Simulation summary

With r²SCAN, we obtain for a substitutional Os impurity at the Si site in low quartz (silica) (net spin 3 μB at charge -1 and 2 μB at charge -2, in a metastable form at charge -2) a ΔQ (-1/-2) of 4.24 amu^½ Å and a maximum ionic displacement between the -1 and -2 charge states of 0.38 Å.
Calculations on a Si dangling bond (backed by three O) near the interface of nitrided SiO2 on Si(001) (5.9 Å into the amorphous SiO2 from interface 1) with HSE06 (remark: one site in one model; this method missed its lab check) yield a ΔQ (+1/0) of 2.9 amu^½ Å.
Calculations on Cd at an interstitial site in silicon-I (net spin 1 μB at charge +1 and 0 μB at charge 0, in a metastable form at charge +1) with r²SCAN (remark: one charge is never the lowest (negative U); one charge would lose its carrier to a band) yield a ΔQ (+1/0) of 15.20 amu^½ Å and a maximum ionic displacement between the +1 and 0 charge states of 1.37 Å.
With r²SCAN, we obtain for a substitutional Pd impurity at the Si site in 4H-silicon carbide (on the hexagonal site of Si, net spin 3 μB at charge -1 and 2 μB at charge -2) a ΔQ (-1/-2) of 0.60 amu^½ Å and a maximum ionic displacement between the -1 and -2 charge states of 0.07 Å.
With DD-r2SCAN, we obtain for a substitutional Os impurity at the Zr site in monoclinic zirconia in P21/c (net spin 1 μB at charge +3 and 2 μB at charge +2) a ΔQ (+3/+2) of 1.94 amu^½ Å and a maximum ionic displacement between the +3 and +2 charge states of 0.12 Å.
Calculations on a native Si interstitial in beta-silicon nitride in P63/m (net spin 1 μB at charge -1 and 0 μB at charge -2) with DD-r2SCAN yield a ΔQ (-1/-2) of 4.22 amu^½ Å and a maximum ionic displacement between the -1 and -2 charge states of 0.40 Å.
Calculations on N on O's site next to interstitial H in monoclinic HfO2 in P21/c (on the O site with 3 Hf neighbours at a mean 2.08 Å, net spin 1 μB at charge +3 and 0 μB at charge +2, in a metastable form at charge +3) with DD-r2SCAN (remark: it has rearranged away from the named sites; one charge is never the lowest (negative U); the pair isn't bound at some charges) yield a ΔQ (+3/+2) of 2.71 amu^½ Å and a maximum ionic displacement between the +3 and +2 charge states of 0.18 Å.
Calculations on a substitutional Ru impurity at the Al site in 2H-aluminum nitride (net spin 0 μB at charge +1 and 1 μB at charge 0) with r²SCAN yield a ΔQ (+1/0) of 1.21 amu^½ Å and a maximum ionic displacement between the +1 and 0 charge states of 0.15 Å.
With HSE06, we obtain for near-interface N vacancy in Si4O5N2/Si(001) (3.7 Å into the amorphous Si4O5N2 from interface 2, at a site bonded to 3 Si) (remark: one site in one model; one charge is only metastable; the defect moves or rebonds away from this site; this method missed its lab check; includes rebonding) a ΔQ (+1/-1) of 11.7 amu^½ Å.
With HSE06, we obtain for C_i near the SiO2/4H-SiC interface, polar (0001) and (000-1) faces (0.6 Å into the amorphous SiO2 from interface 2, the C face, (000-1), of 4H-SiC against SiO2, bonded to 1 C + 2 O at charge +2, bonded to 1 C + 1 H + 1 O + 1 Si at charge -2) (remark: one site in one model; includes a wider rearrangement of the stack; this method missed its lab check; includes rebonding) a ΔQ (+2/0) of 10.7 amu^½ Å.
Calculations on a substitutional Cu atom in cubic diamond (carbon) (net spin 2 μB at charge -1 and 1 μB at charge -2) with DD-r2SCAN yield a ΔQ (-1/-2) of 0.75 amu^½ Å and a maximum ionic displacement between the -1 and -2 charge states of 0.07 Å.
With r²SCAN, we obtain for Os on Ga's site in wurtzite GaN in P63mc (net spin 2 μB at charge +3 and 1 μB at charge +2) a ΔQ (+3/+2) of 1.65 amu^½ Å and a maximum ionic displacement between the +3 and +2 charge states of 0.08 Å.
Calculations on H interstitial near the amorphous HfO2/amorphous InGa3Zn2O8 interface (1.4 Å into the amorphous InGa3Zn2O8 from interface 1, bonded to 1 O at charge +1, bonded to 1 In + 1 Zn at charge -1) with HSE06 (remark: one site in one model; one charge is only metastable; this method missed its lab check; includes rebonding) yield a ΔQ (+1/0) of 8.3 amu^½ Å.
With HSE06, we obtain for O interstitial near the amorphous HfO2/amorphous InGaZnO4 interface (3.9 Å into the amorphous HfO2 from interface 1, bonded to 3 Hf + 1 O at charge +2, bonded to 3 Hf at charge -2) (remark: one site in one model; the glass itself may hold the carrier; includes a wider rearrangement of the stack; the defect moves or rebonds away from this site; not converged with the cell's size; its depth differs with its charge; this method missed its lab check; includes rebonding) a ΔQ (+1/-2) of 50.6 amu^½ Å.
With HSE06, we obtain for near-interface O vacancy in Al2O3/Ge(001) (3.4 Å into the amorphous Al2O3 from interface 2, the lower (001) face of Ge against Al2O3, at a site bonded to 3 Al) (remark: one site in one model; one charge is only metastable; a nearby site is lower; a lower state of another sort isn't counted; includes a wider rearrangement of the stack; not converged with the cell's size; a lower structure may be missing; this method missed its lab check; includes rebonding) a ΔQ (+2/0) of 9.6 amu^½ Å.
With HISS, we obtain for the Hf vacancy in hafnon (hafnium silicate) (net spin 1 μB at charge -3 and 0 μB at charge -4) (remark: one charge is never the lowest (negative U)) a ΔQ (-3/-4) of 2.70 amu^½ Å and a maximum ionic displacement between the -3 and -4 charge states of 0.18 Å.